Computed values

PBE gives a (001)-oriented surface of orthorhombic platinum silicide (12.0 Å film) a surface energy of 1.43 J/m².
r2SCAN predicts that a (112̄0)-oriented surface of rhombohedral GaBNP in R3m, No. 160 (9.6 Å film) (remark: doubtful: it includes the strain energy of another functional's geometry) has a surface energy of 1.37 J/m².
EAM (force field) gives the (110) surface of Au5Ag in C2/m (5.4 Å film) a surface energy of 1.16 J/m².
PBE predicts that a (001)-oriented surface of pyrite-type nickel disulfide (5.5 Å film) has a surface energy of 0.25 J/m².
PBEsol predicts that the (11-20) surface of NiAl7 in P-6m2 (5.7 Å film) has a surface energy of 1.23 J/m².
LDA predicts that a (010)-oriented surface of orthorhombic CoNiB₂ in Amm2, No. 38 (7.3 Å film) (remark: doubtful: it includes the strain energy of another functional's geometry) has a surface energy of 3.37 J/m².
RPBE predicts that a (010)-oriented surface of monoclinic ordered PbS₀.₈Se₀.₂ in C2/m, No. 12 (8.6 Å film) (remark: doubtful: it includes the strain energy of another functional's geometry) has a surface energy of 0.13 J/m².
MACE-MPA-0 (machine-learned potential) predicts that a (110)-oriented surface of cubic LaAu₂Sn in Fm3̄m, No. 225 (7.7 Å film) has a surface energy of 0.68 J/m².
MACE-MPA-0+D3(BJ) (machine-learned potential) predicts that a (100)-oriented surface of tetragonal K₄IrO₄ in I4/m, No. 87 (11.7 Å film) has a surface energy of 0.68 J/m².
PBE predicts that a (100)-oriented surface of orthorhombic ordered In₀.₅Al₀.₅P in Pmn2₁, No. 31 (6.0 Å film) (remark: doubtful: it includes the strain energy of another functional's geometry) has a surface energy of 0.71 J/m².
PET-OMat-S (machine-learned potential) predicts that the (110) surface of rock-salt ZnO in Fm-3m (7.7 Å film) has a surface energy of 1.41 J/m².
MACE-MPA-0 (machine-learned potential) predicts that the (010) surface of MgZn2S3 in Cc (5.7 Å film) has a surface energy of 0.54 J/m².
rev-vdW-DF2 predicts that a (100)-oriented surface of tetragonal Sr₂ZrSnO₆ in P4/mbm, No. 127 (11.6 Å film) (remark: doubtful: it includes the strain energy of another functional's geometry) has a surface energy of 1.29 J/m².
PBEsol predicts that a (112̄0)-oriented surface of trigonal CaZn₂Sb₂ in P3̄m1, No. 164 (6.6 Å film) has a surface energy of 0.58 J/m².
LDA gives a (100)-oriented surface of orthorhombic ordered Ga₀.₂Al₀.₈P in Imm2, No. 44 (3.9 Å film) (remark: doubtful: it includes the strain energy of another functional's geometry) a surface energy of 0.89 J/m².
vdW-DF gives a (100)-oriented surface of monoclinic In₂GaAl₃As₆ in C2/m, No. 12 (6.8 Å film) (remark: doubtful: it includes the strain energy of another functional's geometry) a surface energy of 0.43 J/m².
PET-OMat-S (machine-learned potential) predicts that a (112̄0)-oriented surface of trigonal Cr₂NCl in P3m1, No. 156 (7.8 Å film) has a surface energy of 0.60 J/m².
PW91 gives a (001)-oriented surface of Pt2Mo-type VNi₂ in Immm, No. 71 (7.5 Å film) (remark: doubtful: it includes the strain energy of another functional's geometry) a surface energy of 2.63 J/m².
LDA predicts that a (0001)-oriented surface of hexagonal tungsten disilicide (11.1 Å film) (remark: doubtful: it includes the strain energy of another functional's geometry) has a surface energy of 2.35 J/m².
Buckingham (force field) predicts that a (100)-oriented surface of titania(B) in C2/m, No. 12 (11.5 Å film) has a surface energy of 1.20 J/m². Experimentally, TiO2 (rutile, P42/mnm) has a mean surface energy of 2.2 J/m² (anhydrous surface).
PBE predicts that the (100) surface of Zr4TiC5 in C2/m (14.2 Å film) has a surface energy of 3.55 J/m².
PBE gives a (110)-oriented surface of tetragonal Ni₂Cu₃Al₅ in P4/mmm, No. 123 (6.2 Å film) a surface energy of 1.17 J/m².
LDA predicts that a (100)-oriented surface of monoclinic magnesium metagermanate in C2/m, No. 12 (16.0 Å film) (remark: doubtful: it includes the strain energy of another functional's geometry) has a surface energy of 1.20 J/m².
rVV10 predicts that a (100)-oriented surface of tetragonal ThOs₂Si₂ in I4/mmm, No. 139 (8.4 Å film) (remark: doubtful: it includes the strain energy of another functional's geometry) has a surface energy of 2.31 J/m².